Calculated properties

## ruthenium (No. 194), cleavage along a (0001) plane doped with Ag at Ru sites, 3.95 Ag per nm² or 1 per 4 primitive cells of the plane, neutral cell, cut between atomic planes 2.13 Å apart
r²SCAN results
remark: this method missed its lab check
change in relaxed ideal work of fracture per Ag atom (energy at the new surface minus that in the bulk, negative if embrittling): -1.77 eV
relative shift of the relaxed separation work from the pure-crystal value: -19.5 %